Calculated properties

[r²SCAN] amorphous multicomponent oxide with In, Ga and Zn cations in a mole ratio of 1:4:1, O atom (bonded to 1 In and 2 Ga; 2.76 Å from the defect) at an O vacancy holding one H (charge +1; as H on metal; the missing O was bonded to 1 In, 1 Ga and 2 Zn; nearest metals Zn at 1.9 Å, Zn at 1.9 Å, In at 2.2 Å, Ga at 2.5 Å and Ga at 3.6 Å) (remark: not checked against measurements; a learned potential made the glass; without the cell's charged background, about 0.2 eV higher per unit of positive charge; with the core hole its sign may differ): initial-state ΔBE(O 1s) vs. the O mean in the defect-free film = 0.64 eV, O 1s binding energy shift in the initial-state approximation, relative to the same atom without the defect = 0.06 eV
[r²SCAN] hexagonal MoP (P6̄m2), interstitial C (Cᵢ) diffusion, at the highest saddle for diffusion within the (001) plane, C next to 2 P and 2 Mo: Bader charge on C = -1.45 e, volume of the C atom's Bader basin = 9.4 Å^3
[HSE06] interstitial O near the interface of HfO2 on Ge(001), 1.1 Å into the Ge from interface 1, the upper (001) face of Ge against HfO2, bonded to 2 Ge at charge +2, bonded to 1 Ge + 1 Hf at charge -2 (remark: one site in one model; includes a wider rearrangement of the stack; its rebonding leaves an atom further out short of a bond; not converged with the cell's size; its depth differs with its charge; this method missed its lab check): spacing of the (q/q−1) and (q+1/q) charge transition levels, U_eff = ε(q/q−1) − ε(q+1/q), at q = 0 = 1.70 eV, spacing of the (q/q−1) and (q+1/q) charge transition levels, U_eff = ε(q/q−1) − ε(q+1/q), at q = -1 = -1.27 eV
[r²SCAN on r²SCAN+rVV10 geometries] bare hexagonal La₂O₃(0001) surface, F atom (bonded to Mo, and to La of the surface) of intact adsorbed MoF6, coverage 0.83 per nm² (remark: partly dissociated, with a bond stretched by over 18%; at best metastable, as a reacted form is lower; a bond of the surface opens): Bader atomic charge q(F) in the electronic ground state = -0.62 e
[B3LYP-D4/C-PCM] intermediate (local minimum) of Ge-Si bond breaking in Ge(OH)₃-SiH₃ (SiGe cluster model) by HF and H₃O⁺ in water, 3 further explicit waters, etchant at 1 mol/L, its parts already together, associative path; at this point: adduct: length of the Ge–Si bond to the leaving group = 2.394 angstrom, interatomic distance between Ge and F in the new bond = 1.847 angstrom, bond angle between the newly attached and departing groups = 97 °
[HSE06] HfO2 (Pca21), Y on Hf's site next to a vacancy of O, charge 0, spin 1/2, on the O site with 3 Hf at a mean 2.10 Å, about C1 symmetry, nucleus: Hf with 6 O at 2.02 to 2.22 Å, 3.57 Å from the atom with the most spin (remark: the electron may be partly the host's own): atomic spin population (Voronoi partitioning) = 0.165 electrons, s-projected spin magnetization within the atom's PAW sphere = 0.002 electrons, p-orbital spin population in the atom's PAW sphere = 0.005 electrons, integrated d spin density inside the atomic PAW sphere = 0.058 electrons
[rev-vdW-DF2//r²SCAN+rVV10] pristine rutile GeO₂(110), reaction Ge(acac)3* + Hacac(g) → Ge(acac)4* + H* (on O) at a top Ge atom (originally bonded to 5 O), 1.43 nm² cell (remark: not checked against measurements; crowded by its periodic images; sensitive to the slab's thickness): ligand uptake energy (negative = exothermic) = -0.06 eV
[HSE06] ZrHfO₄ (Pc), Ta–H complex (Ta_{Hf}–Hᵢ), net spin 1 μB at charge +1 and 0 μB at charge 0, in a metastable form at charge +1 (remark: one charge is never the lowest (negative U)): donor level (1+/0) above Ev = 3.04 eV, donor ionization energy (1+/0) = 2.58 eV
[PBEsol on HSE06 geometries] zircon-type ZrSiO₄, Y–Y complex (Y_{Zr}–Y_{Zr}), charge -1, spin 1/2, about Cs symmetry, nucleus: Zr with 8 O at 2.12 to 2.30 Å, 4.1 Å from the atom with the most spin (remark: the isotropic part lacks core polarization): anisotropic component (A∥ − A_iso)/2 of the ⁹¹Zr hyperfine tensor = -0.18 MHz
[r²SCAN+rVV10] GaN(0001) at θ(F) = 0.75 ML with respect to top-layer Ga, ligand transfer F* + SiCl4 → Cl* + SiFCl3, which hands Cl to a top Ga atom (originally bonded to 3 N and 3 F), 1.40 nm² cell (remark: other bonds change too; the polar slab has an unscreened field): length of the newly formed Cl-Ga bond in the product = 2.34 angstrom
[r²SCAN-D4/SMD//B3LYP-D4] aqueous-phase scission of the silicon–germanium bond in SiF₃-Ge(GeH₃)₃ (a molecular model for SiGe) by the F⁻ ion, 3 further explicit waters, etchant at 1 mol/L, associative path (remark: this method missed its lab check; rough, as its top isn't a saddle; ωB97M-V's barriers for Ge and SiGe are far above those from measured etch rates): Gibbs energy of activation at 25 °C taken as the largest increase from the reactants or any preceding minimum = 30.5 kJ mol⁻¹, log10(k_Eyring/s⁻¹) per bond at 25 °C with 1 mol/L etchant = 7.5
[r²SCAN on r²SCAN+rVV10 geometries] clean m-ZrO₂(1̄11), surface Zr atom (bonded to 6 O, and to S of the adsorbate; 1.1 Å below the adsorbate-free surface's top heavy atom) beside intact adsorbed H2S, coverage 0.75 per nm² (remark: at best metastable, as a reacted form is lower): Bader atomic charge q(Zr) in the electronic ground state = 2.62 e, Zr Bader charge (core-hole state, incl. hole charge) = 2.64 e
[ωB97M-V/SMD//B3LYP-D4] rupture of the Si–N linkage upon H₂F₃⁻ attack on SiH(OH)₂–NHSiH₃ (a molecular model of silicon nitride) in aqueous media, 3 further explicit waters, etchant at 1 mol/L, associative path (remark: this method missed its lab check; ωB97M-V's Si-N barriers are far below those from measured etch rates): gas-phase electronic contribution to ΔG‡ at 25 °C = -1.7 kJ mol⁻¹, solvation contribution to the Gibbs free energy of activation (implicit solvent, 25 °C) = -22.4 kJ mol⁻¹, zero-point energy contribution to the Gibbs free energy of activation at 25 °C = 14.6 kJ mol⁻¹, thermal enthalpy contribution to the Gibbs free energy of activation at 25 °C = -2.5 kJ mol⁻¹, entropy term (-TΔS) of the free energy barrier at 25 °C = 58.7 kJ mol⁻¹
[r²SCAN+rVV10] O dangling bond (backed by three Hf) with F in place of the O near the interface of amorphous HfO2 on monolayer WS2, 1.9 Å into the amorphous HfO2 from interface 1 (remark: one site in one model; not checked against measurements): passivation reaction energy (negative if exothermic) exchanging atoms with F2 molecules and O2 molecules (Fermi level at mid-gap of monolayer WS2) = -1.66 eV
[rev-vdW-DF2//r²SCAN+rVV10] Cl/Ge(110), neutral Pb atom on Ge's site, 1.36 nm² cell (remark: r2SCAN+rVV10 missed its lab check; includes the strain of a crowded layer): total-energy difference E_surface layer − E_6th layer = -0.12 eV, energy change on moving the atom from the sixth layer to the second layer = -0.22 eV, subsurface segregation energy from layer 6 to layer 3, negative if favored = -0.10 eV, E(layer 4) − E(layer 6) = -0.06 eV
[PBEsol ΔSCF on r²SCAN+rVV10 geometries] pristine W(110), surface W atom (bonded to H and 10 W; level with the adsorbate-free surface's top heavy atom; one of 2 alike) beside the adsorbed product of the step C5H5* → C5H4* + H* (earlier: Cp is adsorbed alone), coverage 0.88 per nm² (remark: its lab check passed, but had no case like this; the product may have lower forms): W 4f7/2 core-level binding energy (CLBE, Fermi-level reference, aligned to one measured peak) = 31.20 eV, ΔBE(W 4f7/2) vs. the substrate peak = -0.19 eV